Formula, System, Method, Remark, Result
silicon–tantalum neutral-atom pair in isolation, "lowest-energy state found, zero impact parameter, as a function of c.m. collision energy", scalar-relativistic ωB97M-V, not checked against measurements, turning-point distance for a collision energy of 300 eV 0.793 Å; turning-point distance for a collision energy of 1000 eV 0.560 Å; turning-point distance for a collision energy of 3000 eV 0.3914 Å
an isolated pair of neutral Co and Bi atoms, "lowest electronic state found, head-on collision, by centre-of-mass energy", scalar-relativistic PBE0, not checked against measurements, turning-point distance for a collision energy of 1000 eV 0.667 Å; turning-point distance for a collision energy of 3000 eV 0.4886 Å
an isolated pair of neutral Cl and Rb atoms, "lowest electronic state found, head-on collision, by centre-of-mass energy", scalar-relativistic PBE0, not checked against measurements, turning-point distance for a collision energy of 1000 eV 0.533 Å; turning-point distance for a collision energy of 3000 eV 0.3581 Å
nickel–hafnium neutral-atom pair in isolation, "lowest-energy state found, zero impact parameter, as a function of c.m. collision energy", scalar-relativistic PBE0, not checked against measurements, turning-point distance for a collision energy of 300 eV 0.844 Å; turning-point distance for a collision energy of 1000 eV 0.641 Å; turning-point distance for a collision energy of 3000 eV 0.4669 Å
an isolated pair of neutral C and Na atoms, "lowest electronic state found, head-on collision, by centre-of-mass energy", scalar-relativistic LDA, not checked against measurements, turning-point distance for a collision energy of 1000 eV 0.2574 Å; turning-point distance for a collision energy of 3000 eV 0.140 Å
magnesium–gallium neutral-atom pair in isolation, "lowest-energy state found, zero impact parameter, as a function of c.m. collision energy", scalar-relativistic MP2, not checked against measurements, turning-point distance for a collision energy of 1000 eV 0.451 Å; turning-point distance for a collision energy of 3000 eV 0.2982 Å
cesium–gold neutral-atom pair in isolation, "lowest-energy state found, zero impact parameter, as a function of c.m. collision energy", scalar-relativistic PBE0, not checked against measurements, turning-point distance for a collision energy of 1000 eV 0.780 Å; turning-point distance for a collision energy of 3000 eV 0.573 Å
magnesium–iridium neutral-atom pair in isolation, "lowest-energy state found, zero impact parameter, as a function of c.m. collision energy", scalar-relativistic Hartree-Fock, "not checked against measurements; lacks spin-orbit coupling, which matters here", turning-point distance for a collision energy of 1 eV 2.071 Å; turning-point distance for a collision energy of 3 eV 1.885 Å; turning-point distance for a collision energy of 10 eV 1.591 Å; turning-point distance for a collision energy of 30 eV 1.304 Å; turning-point distance for a collision energy of 100 eV 1.021 Å
neon–barium neutral-atom pair in isolation, "lowest-energy state found, zero impact parameter, as a function of c.m. collision energy", scalar-relativistic CCSD(T), not checked against measurements, turning-point distance for a collision energy of 1000 eV 0.511 Å
magnesium–ruthenium neutral-atom pair in isolation, "lowest-energy state found, zero impact parameter, as a function of c.m. collision energy", scalar-relativistic MP2, not checked against measurements, turning-point distance for a collision energy of 3 eV 1.734 Å; turning-point distance for a collision energy of 10 eV 1.498 Å; turning-point distance for a collision energy of 30 eV 1.245 Å; turning-point distance for a collision energy of 100 eV 0.978 Å; turning-point distance for a collision energy of 300 eV 0.731 Å; turning-point distance for a collision energy of 3000 eV 0.3347 Å
an isolated pair of neutral H and Kr atoms, "lowest electronic state found, head-on collision, by centre-of-mass energy", scalar-relativistic r²SCAN, not checked against measurements, turning-point distance for a collision energy of 1 eV 1.701 Å; turning-point distance for a collision energy of 3 eV 1.348 Å; turning-point distance for a collision energy of 10 eV 0.991 Å; turning-point distance for a collision energy of 30 eV 0.735 Å; turning-point distance for a collision energy of 100 eV 0.493 Å; turning-point distance for a collision energy of 300 eV 0.3065 Å
an isolated pair of neutral Ca and Ir atoms, "lowest electronic state found, head-on collision, by centre-of-mass energy", scalar-relativistic MP2, "not checked against measurements; lacks spin-orbit coupling, which matters here", turning-point distance for a collision energy of 30 eV 1.303 Å; turning-point distance for a collision energy of 100 eV 1.067 Å